{"compound": "Ba3Pd4Zn2", "space_group": "C2/m", "method": "r2SCAN meta-GGA", "width of hyperbolic range [eV]": 0.00, "mean interband ε2 from 800 to 2500 nm": 24}